| Compound | Space group | Functional | Result |
|---|---|---|---|
| TlCdAsS3 | #64 | r2SCAN+rVV10 | net magnetic moment μ 0.00 μ_B/atom |
| Mg2AlO2(BO3) | #55 | HSE | computed direct band gap 7.30 eV |